With r2SCAN ΔSCF on r2SCAN+rVV10 geometries, we obtain for a surface Ga atom (bonded to 3 O, and to C of the adsorbate; 2.2 Å below the adsorbate-free surface's top heavy atom) beside intact adsorbed CO on amorphous InGaZnO₄ surface with OH at an areal density of 6.9 nm⁻² (coverage 0.86 per nm²) (remark: its lab check passed, but had no case like this; one small patch, and a learned potential made the glass; the surface is metastable, as it has a lower form; at best metastable, as a reacted form is lower; a bond of the surface opens) a ΔE_B(Ga 2p3/2) relative to the substrate line of 0.31 eV, a Ga 2p3/2 BE shift from the substrate line (initial-state part only) of 0.42 eV and a Ga 2p3/2 core-level shift from the substrate line (final-state part only) of -0.11 eV.
With DFT (PBEsol), we obtain for a 2-atom Pt cluster on Ru(0001), with a full layer of H in fcc hollows (lowest form found, including any reaction with the surface) (remark: the same calculation in r2SCAN+rVV10 missed its lab check; it reacts with the surface, and a lower structure may well be missing; the program warned about an electronic state) an energy released per atom on forming the adsorbed cluster from free gas-phase atoms (positive if exothermic) of 5.54 eV.
With rev-vdW-DF2//r2SCAN+rVV10, we obtain for the etch step (*Si)(*SiH)2SiF + HF(g) + HF(g) → (*Si)(*SiH)SiF2 + *SiH2 + HF(g) (HF breaking the Si-Si chain bond, with a second HF as the proton's relay) on H/Si(110) at a coverage of one H on every top-layer Si atom (1.25 nm² cell) (remark: r2SCAN+rVV10 missed its lab check on barriers; a lower path may exist) an E_act (adsorbed reactants → TS) of 1.93 eV, a saddle-point energy relative to the separated-reactant asymptote of 1.25 eV and a transition-state energy relative to the adsorbed products of 1.77 eV.
Calculations on an O atom (in CH3O3S; bonded to S) of reacted MeSO3H (split into CH3O3S (on Hf) and H (on O)) on amorphous HfO₂ surface with OH at an areal density of 6.7 nm⁻² (coverage 0.84 per nm²) with r2SCAN ΔSCF on r2SCAN+rVV10 geometries (remark: its lab check passed, but had no case like this; one small patch, and a learned potential made the glass; other products may be lower) yield an O 1s core-electron binding energy (CEBE) from the adsorbate-free substrate's vacuum level on a scale anchored to one measured line of 536.23 eV, a ΔE_B(O 1s) relative to the substrate line of 1.88 eV, an O 1s BE shift from the substrate line (initial-state part only) of 0.63 eV and an O 1s core-level shift from the substrate line (final-state part only) of 1.25 eV.
With transition-state theory on rev-vdW-DF2//r2SCAN+rVV10, we obtain for the reaction triazole → C2H3N3* (with its ring open; triazole = 1,2,4-triazole) on bare molybdenum(110) (1.12 nm² cell, gas at 10 Pa) (remark: this method missed its lab check on sticking probabilities) a base-10 logarithm of the per-site net rate in s⁻¹ at 150 °C, assuming no competing reactions of 4.5, a base-10 logarithm of the per-site net rate in s⁻¹ at 250 °C, assuming no competing reactions of 4.4, a base-10 logarithm of the per-site net rate in s⁻¹ at 350 °C, assuming no competing reactions of 4.4 and a base-10 logarithm of the per-site net rate in s⁻¹ at 450 °C, assuming no competing reactions of 4.4.
Calculations on the reaction O-Hf(C5H5)(NMe2)(OH)* + H2O → O-Hf(C5H5)(OH)2* + HNMe2 (co-reactant's ligand exchange; following O-H* + HfCp(NMe2)3 → O-Hf(C5H5)(NMe2)2* + HNMe2 and then O-Hf(C5H5)(NMe2)2* + H2O → O-Hf(C5H5)(NMe2)(OH)* + HNMe2; the grafted Hf is bonded to one O of the surface) on hydroxylated α-cristobalite SiO₂(101) with 4.9 single silanols per nm² (1.63 nm² cell) with r2SCAN+rVV10 yield a Bader charge of the reacting Hf atom at the transition state of 2.54 e and a Bader charge of the reacting N atom at the transition state of -1.22 e.